Calculated properties

With MACE-MPA-0 (machine-learned potential), we obtain for Cu2AgCo (P2/m, No. 10) a B0 of 132 GPa.
With r²SCAN, we obtain for Fe2SrO6 (P6_3/mcm, No. 193) (remark: not the ground state) a mean atomic volume of 12 Å³/atom.
Calculations on As2S2Te (R3m, No. 160) with DD-r²SCANH yield a calculated minimum direct band gap of 1.077 eV.
Calculations on CdPb2O3 (I4/mmm, No. 139) with r²SCAN yield an orientationally averaged effective hole mass (harmonic average) of 0.496 mₑ.
With DFT-LDA, we obtain for Pt5Cr (P4/mmm, No. 123) (remark: doubtful: it includes the strain energy of another functional's geometry) a heat of formation of -0.1 eV per atom.
Calculations on SbN9 (R-3) with HSE12s yield a calculated band gap of 3.9 eV.
Calculations on MgGeBi2 (P4/mmm, No. 123) with PET-OMat-S (machine-learned potential) yield a C44 of 4.67 GPa, a polycrystalline Poisson's ratio ν (Hill average) of 0.428, an isotropic aggregate VP of 2.665 km/s, a vt (polycrystal) of 0.943 km/s and a Debye temperature from elastic wave velocities of 106.7 K.
Calculations on PbCuHf (Pnma, No. 62) with MGGAC yield a D(E) averaged from about 0.4 eV below to about 0.4 eV above EF of 0.489 states/eV per atom.